Zn7Se2Te5 (No. 160) (-2.4% biaxial strain in (0001), no Poisson relaxation) was studied in Stillinger-Weber (force field), where its strain energy equals 18.44 meV/atom and its mean in-plane stress (negative in compression) equals -5.207 GPa.